First-principles data

- Ir(C2H4)2Cp adsorbed on Ir(111) precovered with 7.4 O per nm², surface cell area 1.61 nm²: rev-vdW-DF2 smallest bond length between C of the adsorbate and Ir of the surface 2.15 Å, max. Ir-C bond length (adsorbate) 2.33 Å, longest C–C bond in the adsorbed species 1.46 Å, r(Ir–H) within the adsorbate 1.82 Å, r(C–H) within the adsorbate 1.22 Å